SrPd2Ag4 [I4/mmm] by r2SCAN -> mean Bader basin volume V$_{Bader}$ of Sr 17.6 Å³, mean Bader basin volume V$_{Bader}$ of Pd 19.1 Å³, mean Bader basin volume V$_{Bader}$ of Ag 19.6 Å³
PuMnF$_6$ [Fm-3m] by HSE06 -> calculated bandgap energy 2.68 eV
C$_9$H$_{14}$N$_3$O$_{10}$S$_3$Tb [P-1] by HSE06 (remark: 4f levels left out) -> calculated bandgap energy 4.48 eV
SnCuF$_6$ [C2/c] by r²SCAN shifted to the HSE06 gap -> zero-frequency electronic refractive index 1.48, optical permittivity ε$_{opt}$ 2.19, refractive index at a wavelength of 589 nm 1.49, optical anisotropy Δn in the long-wavelength limit 0.027, birefringence (λ = 589 nm) 0.029, V$_d$ 66
Au$_4$AgCa$_3$ [P4/mmm] by r2SCAN -> bulk modulus 64 GPa
Tm$_2$Te$_4$O$_{11}$ [C2/c] by r2SCAN -> mean Bader basin volume V$_{Bader}$ of Tm 11.8 Å³, mean Bader basin volume V$_{Bader}$ of Te 17.2 Å³, mean Bader basin volume V$_{Bader}$ of O 13.4 Å³
Ta$_2$PuK$_2$O$_7$ [I4/mmm] by r2SCAN -> calculated bandgap energy 0.00 eV
LiTlNpS3 [Cmcm] by r²SCAN shifted to the HSE06 gap -> zero-frequency electronic refractive index 2.43, optical permittivity ε$_{opt}$ 5.89, refractive index at a wavelength of 589 nm 2.61, optical anisotropy Δn in the long-wavelength limit 0.186, birefringence (λ = 589 nm) 0.298, optical absorption edge at 1 μm⁻¹ (direct transitions only) 2.38 eV
PdLaSrGe$_2$ [C2/m] by r2SCAN -> L* 71, CIE 1976 a* coordinate 1, CIE b* 2, colour coordinate C* (CIELAB) 2
Cd$_2$Ag$_2$KF$_7$ [Imm2] by HSE06 -> calculated bandgap energy 2.62 eV
PdMnSr$_2$O$_6$ [R-3] by r²SCAN+U -> C$_{15}$ 0.9 GPa
La4CoInSb [Cmcm] by r2SCAN -> calculated E$_g$^SOC 0.00 eV
ordered Sr$_{0.5}$Ca$_{0.5}$MgF$_4$ [I-4] by r2SCAN -> band-gap shift per unit pressure 68.9 meV/GPa, calculated slope of E$_g$ versus the natural logarithm of volume -4.78 eV, calculated hydrostatic deformation potential of the lowest direct gap (dE/d ln V) -5.09 eV, bulk modulus 69.4 GPa
ZnEuH$_4$ [Pnma] by r2SCAN -> ⟨q$_{Bader}$⟩(Eu) 1.51 e, ⟨q$_{Bader}$⟩(Zn) 0.61 e, ⟨q$_{Bader}$⟩(H) -0.53 e
TiMnK$_2$S$_4$ [Fddd] by r²SCAN+rVV10 -> 3p-projected electron count per K site in the occupied bands 6.0, VBM-referenced center of mass of the occupied K 3p partial DOS -13.93 eV, 3d-projected electron count per Mn site in the occupied bands 5.3, VBM-referenced center of mass of the occupied Mn 3d partial DOS -2.77 eV, 3d-projected electron count per Ti site in the occupied bands 2.7, 3p-projected electron count per S site in the occupied bands 4.9
LiNaGeBr$_4$ [Imma] by r²SCAN+rVV10 shifted to the HSE06 gap -> zero-frequency electronic refractive index 2.02, optical permittivity ε$_{opt}$ 4.09, refractive index at a wavelength of 589 nm 2.11, optical anisotropy Δn in the long-wavelength limit 0.038, birefringence (λ = 589 nm) 0.047, V$_d$ 16
Ni$_6$CrV [Pmm2] by r2SCAN -> magnetic moment per atom 0.00 Bohr magnetons per atom
MnCo10B3 [Fm-3m] by r2SCAN -> log-log slope of magnetic moment versus volume 1.20, bulk modulus 206 GPa
Bi2CdS4 [C2/m] by r²SCAN+rVV10 -> closest Cd–S contact distance 2.56 angstrom, closest Bi–S contact distance 2.63 angstrom
CoBiTlCl$_6$ [P312] by HSE06 -> calculated bandgap energy 3.66 eV
Mg5Au2Ga [Pbam] by r2SCAN -> L* 91, CIE 1976 a* coordinate -1, CIE b* 1, colour coordinate C* (CIELAB) 1
Y2MnCrO6 [P21/c] by r²SCAN+U shifted to the HSE06 gap -> calculated energy difference ΔE (absorption onset minus band gap) 0.03 eV, optical absorption edge at 10 μm⁻¹ (direct transitions only) 2.74 eV, linear absorption coefficient (direct transitions, 589 nm) 0.00 per μm, ideal solar cell efficiency for a 0.5 μm thick absorber with direct absorption only 8.2 %
Zn$_2$K$_3$F$_9$ [P-3m1] by r2SCAN -> abs. cross section per particle volume (small sphere in water, 400–700 nm) 8.8 μm²/μm³, abs. cross section per particle volume (small sphere in water, 700–1350 nm) 20 μm²/μm³
HfCrCuS$_4$ [Cm] by r2SCAN -> electron band mass 0.68 mₑ